Calculated properties

## Si(111), with one H on each top Si atom, after replacing 5.2 H per nm² by Cl, 1.15 nm² cell
r²SCAN+rVV10 results
remark: from a provisional projection
mean ICOHP in the starting surface of the silicon–silicon back bonds that remain intact, surface Si subsequently bonded to 1 added Cl: -5.55 eV
⟨ICOHP⟩ of intact Si–Si backbonds, after modification, surface Si with 1 added Cl: -5.54 eV

## B2* -> 2 B* on Si-terminated NiSi2(111)
RPBE//rev-vdW-DF2 results
reaction barrier measured from the adsorbed reactant: 1.53 eV

## amorphous oxide of In and Ga in the atomic ratio 1:2, O atom (bonded to 2 In and 2 Ga; to 2 In and 1 Ga without the defect; 3.99 Å from the defect) at an O vacancy holding two H (charge +2; as one H on metal and a hydroxyl; the missing O was bonded to 1 In and 2 Ga; nearest metals Ga at 1.8 Å, In at 2.1 Å, Ga at 2.2 Å, In at 3.3 Å and Ga at 3.6 Å)
LAK on r²SCAN geometries results
remark: such values missed their lab check; a learned potential made the glass; the structure isn't a minimum in HSE06
C_Q(¹⁷O): 2.96 MHz

## Br2 adsorbed on Ir(111), with a quarter layer of O in fcc hollows (2×2), coverage 0.98 per nm², intact
r²SCAN+rVV10 results
remark: not checked against measurements; at best metastable, as a reacted form is lower in r2SCAN+rVV10
ΔE_ads (negative means binding): -1.31 eV

## Ru(cymene)(chd) adsorbed on Ru(10-15) precovered with 5.9 O per nm², 1.69 nm² cell, chd: 1,3-cyclohexadiene, cymene: p-cymene
optB88-vdW//rev-vdW-DF2 results
remark: the same calculation in rev-vdW-DF2 missed its lab check on clean surfaces; the layer rearranges into a higher form than its reference, and a lower one may exist; an adsorbed state may be short-lived; it may split as it lands; the search may have missed a lower arrangement of the layer
binding energy to the surface (negative if bound): -2.84 eV
adsorption energy relative to that on the clean surface (positive = destabilized): 2.66 eV

## the gas-phase reaction HfCpCl3 + C6H5OH → Hf(OC6H5)Cl3 + CpH, second reactant: a molecular model of a phenolic hydroxyl; surface modeled: an oxidised carbon mask, or a resist
CCSD(T)//ωB97X-D3(BJ) results
remark: not checked against measurements
molar reaction enthalpy ΔrH at T = 298 K: 18.5 kJ/mol

## W at the Σ5 (310)[001] symmetric tilt grain boundary in bcc Mo, 1.27 solute atoms per nm²
RPBE results
remark: the same calculation in r2SCAN missed its lab check; the solute's site lies off the boundary plane
lowest segregation energy E_seg,min with respect to the most stable solute site in bulk Mo (negative if bound): 0.02 eV

## tetragonal Al3Ta in I4/mmm, (101) facet, outer planes as cut: Al/Ta/Al/Al at depths of 0.0/0.9/1.8/2.6 Å, axes: 3.8 × 3.8 × 8.6 Å
RPBE//rev-vdW-DF2 results
remark: not checked against measurements
WF: 4.4 eV
experiment: Al3Ta (phase not stated): work function = 3 eV (1500 K, approximate)